According to r2SCAN, BiCdS₂Cl (Pnma) has an elastic constant C44 of 25.8 GPa, an elastic constant C55 of 20.8 GPa and an elastic constant C66 of 17.6 GPa.

At the r2SCAN level, BiO₂ (I4/m) shows a heat of formation of -0.90 eV/atom.